Mg3WPt12 (P4/mmm), neutral vacant Pt site (site 5 of 5), 32-atom cell, from the pure elements
functional: HSE06 hybrid DFT
remark: doubtful: it includes the strain energy of another functional's geometry
E_f: 1.91 eV